compound & method & remark & result \\
\hline
cobalt aluminide (110) on titanium monoboride (210) & r2SCAN+rVV10 & - & W_sep 4.50 J/m²; interfacial work of adhesion (bounded above by 2γ of the metal) 4.50 J/m²; wetting angle θ 47 degrees; separation between the metal and substrate slabs 1.59 Å \\
Ba₂NF(101̄4) (R3̄m) covered by zinc chromite (100) (Fd3̄m) & r2SCAN+rVV10 & - & W_sep 2.02 J/m²; shortest distance across the interface 1.75 Å; interfacial dipole 3.73 eV \\
tantalum carbide (100) (Fm3̄m) covered by hafnium oxide (001) (P4₂/nmc) (distorted by relaxation) & r2SCAN+rVV10 & an idealized interface; this method failed its lab check & inverse interface capacitance 1/Ci (ions relaxed) 0.2 m²/F; ΔEOT (relaxed ions) 0.1 Å \\
a-HfSiO₄–crystalline HfMo interface, with 7 O/nm² at the interface & r²SCAN & a learned potential made the glass & Φm of the separated electrode 3.893 eV; work of separation with slabs frozen at the interface geometry 1.775 J/m² \\